Computed values

Task: estimate the AM05 result for Pb substituting for Sc in zircon-type ScVO4 (I41/amd) (25% Pb) (remark: doubtful).
Answer: M_tot per cell 0.027 Bohr magnetons and highest spin moment of any atom 0.007 Bohr magnetons